- intermetallic EuMg2Au (Cmcm, no. 63): HSEsol minimum optical phonon frequency ω_min at the Γ point (imaginary modes negative) 50.55 1/cm
- CdHg5S2Se4 (P1, no. 1), (001) in-plane biaxial strain of +0.5%: PET-MAD-S 1.6 (machine-learned potential) minimum optical phonon frequency ω_min at the Γ point (imaginary modes negative) 19.33 1/cm
- Ta3AlC2 MAX phase, +0.5% uniaxial strain parallel to [0001]: DFT-PBEsol minimum optical phonon frequency ω_min at the Γ point (imaginary modes negative) 49.11 1/cm
- intermetallic Ru4PtNi (Cmmm, no. 65): hybrid DFT (HSE06) minimum optical phonon frequency ω_min at the Γ point (imaginary modes negative) 124.6 1/cm
- Sc3GaPb (Pm-3m): DFT-PBEsol minimum optical phonon frequency ω_min at the Γ point (imaginary modes negative) 60.91 1/cm
- intermetallic TiMnPb (P63/mmc, no. 194): DFT (r2SCAN) (remark: doubtful) minimum optical phonon frequency ω_min at the Γ point (imaginary modes negative) 42.26 1/cm
- ordered In0.8Ga0.2P0.8As0.2 (I-4m2, no. 119), at 0.5 GPa: GFN1-xTB (tight binding) minimum optical phonon frequency ω_min at the Γ point (imaginary modes negative) 27.51 1/cm
- ordered Ta0.25Nb0.75Mo (Pmmm, no. 47): HISS minimum optical phonon frequency ω_min at the Γ point (imaginary modes negative) 87.59 1/cm
- Na2TaBiO6 (R3), at 4 GPa: DFT-PBEsol minimum optical phonon frequency ω_min at the Γ point (imaginary modes negative) 43.84 1/cm, relative permittivity εr (electronic contribution, averaged over directions) 5.683, polarization-averaged long-wavelength refractive index 2.384, Δn (ne − no) 0.035
- Cd3SnTe4 (I-42m): DFT-PBEsol minimum optical phonon frequency ω_min at the Γ point (imaginary modes negative) 24.16 1/cm, relative permittivity εr (electronic contribution, averaged over directions) 9.761, polarization-averaged long-wavelength refractive index 3.124
- intermetallic Ni2AuCd (P4/mmm, no. 123), ε = +1% along [100], all other strain components zero: DFT-PBEsol minimum optical phonon frequency ω_min at the Γ point (imaginary modes negative) 82.90 1/cm
- MgIn2SnN4 (I-42m): HSE12s minimum optical phonon frequency ω_min at the Γ point (imaginary modes negative) 145.7 1/cm